Task: estimate the r²SCAN result for (111) cleavage with He occupying interstitial sites on the fracture plane in Rh [Fm3̄m] (4.0 He per nm² or 1 per 4 primitive cells of the plane, neutral cell, cut between atomic planes 2.19 Å apart) (remark: r2SCAN probably overstates the clean faces' magnetism).
Answer: tensile stress across the cleavage plane when rigidly opened by 0.25 Å 14.3 GPa, tensile stress across the cleavage plane when rigidly opened by 0.45 Å 16.9 GPa, tensile stress across the cleavage plane when rigidly opened by 0.65 Å 16.2 GPa, tensile stress across the cleavage plane when rigidly opened by 0.9 Å 13.7 GPa, tensile stress across the cleavage plane when rigidly opened by 1.4 Å 8.21 GPa and tensile stress across the cleavage plane when rigidly opened by 2.2 Å 3.11 GPa

Q: What does r²SCAN+rVV10 give for the reaction HfI* + 3 F* → Hf vacancy + HfF3I(g) at a top Hf atom (originally bonded to 6 F) on amorphous HfOF2 (1.39 nm² cell) (remark: not checked against measurements; one site of one small amorphous model)?
A: The desorption energy of the etching product is 2.83 eV.

Q: What does r²SCAN+rVV10 give for Mg2 cluster on Ru(0001) (lowest flat-lying form)?
A: The d_min(Mg-Mg) in the cluster is 3.35 angstrom, the minimum distance to surface Ru atoms is 2.65 angstrom, the sum of the Bader charges of the cluster atoms is 2.39 e, the cluster net spin magnetic moment from Hirshfeld analysis is 0.0 Bohr magnetons and the cluster–support adhesion energy, E_adh (gas-phase cluster fixed in the adsorbed geometry as reference, positive for binding) is 5.16 eV.

Q: What does rev-vdW-DF2//r²SCAN+rVV10 give for the etch step (*O)3SiF + CF2(g) → (*O)2SiF-CF2-*O (CF2 inserting into the Si-O back bond) on OH-functionalized amorphous SiO₂ at 4.1 OH/nm² (at a site with one Si that starts bonded to F at 1.58, O at 1.60, O at 1.61 and O at 1.63 Å, whose 1.60 Å bond breaks, 1.45 nm² cell) (remark: not checked against measurements; one patch of a glass that a learned potential made; one site of one small amorphous model; the reference surface relaxed to a lower form; the surface is metastable, as it has a lower form)?
A: The pre-reaction adsorption energy (negative = favorable) is -0.14 eV, the reaction energy from separated reactants to product is -0.46 eV and the reaction energy from separated reactants to product at the most favorable site found is -1.54 eV.

Task: estimate the optB88-vdW//rev-vdW-DF2 result for the splitting of an adsorbed O₂ molecule into 2 O adatoms on Cl-precovered Ir(111), Cl coverage 7.8 nm⁻² (1.03 nm² cell) (remark: the same calculation in rev-vdW-DF2 missed its lab check on clean surfaces' barriers; the layer rearranges into a higher form than its reference, and a lower one may exist; the search may have missed a lower arrangement of the layer).
Answer: transition-state energy relative to the adsorbed reactant 0.13 eV, Ea,rev (from separately adsorbed products) 1.28 eV and ΔETS relative to the clean surface (gas-phase reference for both) 0.64 eV

Q: What does r²SCAN give for an O atom (bonded to 1 In and 2 Ga; 3.15 Å from the defect) at an O vacancy (charge +2; the missing O was bonded to 1 In and 2 Ga; nearest metals In at 2.1 Å, Ga at 2.2 Å, Ga at 2.4 Å, Ga at 3.0 Å and Ga at 3.7 Å) in amorphous indium gallium oxide with an atomic In:Ga ratio of 1:2 (remark: not checked against measurements; a learned potential made the glass; includes a lasting rearrangement of the glass; without the cell's charged background, about 0.2 eV higher per unit of positive charge; with the core hole its sign may differ)?
A: The initial-state ΔBE(O 1s) vs. the O mean in the defect-free film is 0.02 eV and the ΔEB(O 1s, initial state) with respect to the same site in the defect-free cell is 0.18 eV.

Task: estimate the r²SCAN-D4//ωB97X-D3(BJ) result for an intermediate of the gas-phase ligand exchange Ti(N(CH3)2)2Cl2 + BH3 → TiH(N(CH3)2)Cl2 + BH2N(CH3)2 (singlet, with both the old and the new bonds) (remark: not checked against measurements).
Answer: enthalpy minus the summed enthalpies of the isolated reactants, all at 298 K -169.7 kJ mol⁻¹

Q: What does optB88-vdW//rev-vdW-DF2 give for the reaction CH3CHCHC(CH3)O* → CH3CCHC(CH3)O* + H* on Al-terminated Ni2Al3(10-11) (remark: the same calculation in rev-vdW-DF2 missed its lab check)?
A: The transition-state energy relative to the adsorbed reactant is 1.56 eV and the transition-state energy referenced to the vapour-phase reactant is -1.72 eV.